Computed values

## RuAl (Pm-3m), [001] step on the (110) surface, one-layer step without reconstruction, taken from a (210) vicinal with 6.3 Å terraces, most stable PBEsol edge at the centre of the chemical potential window, lowest coordination at Al (CN 8), 0.5 more Al per period along the step than bulk and terraces account for, reported for the Ru atom of CN 13, counting neighbours out to 3.09 Å
PBEsol results
outward displacement from the bulk position normal to the vicinal surface: 0.05 Å
mean bond strain with respect to the bulk crystal: -0.1 %
occupied d-band center relative to the Fermi level: -2.27 eV

## NiAl (Pm-3m), step along [010] on the Al-ended (100) surface, unreconstructed, one layer high, from the vicinal (301) surface with terraces 8.6 Å wide, lowest-energy edge termination in PBEsol at midway chemical potentials, whose least coordinated atom is Al with 8 neighbours, with 0.5 fewer Al atoms per period than the crystal and its terraces would have, for the Al atom with 9 neighbours within 2.98 Å
PBEsol results
outward displacement from the bulk position normal to the vicinal surface: -0.01 Å
mean bond strain with respect to the bulk crystal: -0.8 %

## CoSi2, A-type step on the (111) surface, fluorite structure, unreconstructed, terrace ending in a whole Si-Co-Si layer, one layer high, from the vicinal (335) surface with terraces 11.9 Å wide, third lowest-energy edge termination in PBEsol at midway chemical potentials, whose least coordinated atom is Co with 4 neighbours, with 1 fewer Si atom per period than the crystal and its terraces would have, mean over the Si atoms with 6 neighbours within 2.76 Å
PBEsol results
outward displacement from the bulk position normal to the vicinal surface: -0.13 Å
mean bond strain with respect to the bulk crystal: -2.2 %

## Cu (Fm-3m), [1-12] step on the (110) surface, unreconstructed monatomic step, vicinal (11 9 -1) surface, terrace width 10.3 Å, Cu atom with coordination number 8 (cutoff 3.03 Å)
PBEsol results
outward displacement from the bulk position normal to the vicinal surface: -0.04 Å
mean bond strain with respect to the bulk crystal: -1.1 %
occupied d-band center relative to the Fermi level: -2.47 eV